DFT results

Within PBE, a neutral Al-on-Ga antisite in ScGaAl2N4 (P3m1) (32-atom cell, from the pure elements) (remark: doubtful: it includes the strain energy of another functional's geometry) is found to have a formation energy of -1.98 eV.
A sheet of SSeSn (P2₁/m) (N = 2 layers) was studied in PBE+D3(BJ), where its harmonic average of the effective mass of holes over crystal directions equals 0.429 mₑ.
Within LDA, a (001)-oriented surface of PaC₂ (protactinium dicarbide) (I4/mmm) (d_slab = 15.2 Å) (remark: doubtful: it includes the strain energy of another functional's geometry) is found to have a specific surface energy of 1.95 J/m^2.
Within revPBE, a (11-20)-oriented surface of ordered CdSe₀.₅Te₀.₅ (P3m1) (d_slab = 6.8 Å) is found to have an ionization energy of 5.54 eV.
Within PBE+D3(BJ), a (10-10)-oriented surface of Al₃Cu₂ (P-3m1) (d_slab = 7.2 Å) is found to have a theoretical bandgap energy of 0.00 eV.
ordered Ga₀.₂Al₀.₈Sb (Imm2) was studied in PET-MAD-S 1.6 (machine-learned potential), where its formation energy per atom equals -0.26 eV atom⁻¹.
ClCs₄F₂I (P4/m) was studied in PBEsol, where its theoretical bandgap energy equals 3.18 eV.
Al₂C₄Hf₃Nb₃ (P-3m1) was studied in PBE, where its electronic DOS in a window of about ±0.4 eV centered on the Fermi energy equals 0.318 states/eV per atom.